{"formula": "orthorhombic LaGaSbBi", "sg": "C222₁, orthorhombic", "case": "Sb-site Te, Te doping level: 10%", "xc": "PBEsol", "calculated HOMO-LUMO gap [eV]": 0.000}